Simulation summary

Task: estimate the r²SCAN+rVV10 result for a 5-atom In cluster on the bare InP(110) surface (most stable isomer lying flat on the surface) (remark: the flat form isn't level).
Answer: minimum In-In interatomic distance in the cluster 2.86 Å, nearest-neighbor distance to a surface P atom 2.68 Å, cluster net charge from Bader analysis 1.29 e, cluster net spin magnetic moment from Hirshfeld analysis 0.5 μ_B and energy to detach the cluster from the support with its shape held frozen (positive if bound) 6.52 eV